Simulation summary

Q: What does r2SCAN give for an O atom (bonded to 2 Ga and 1 Zn; 3.58 Å from the defect) at interstitial H (charge -1; as H on metal; nearest metals Ga at 1.5 Å and In at 3.3 Å) in low-density amorphous InGaZnO4 (4.75 g/cm³) (remark: such values missed their lab check; a learned potential made the glass; usually not the lowest form at this charge)?
A: The C_Q(¹⁷O) is 3.97 MHz and the EFG asymmetry parameter η is 0.88.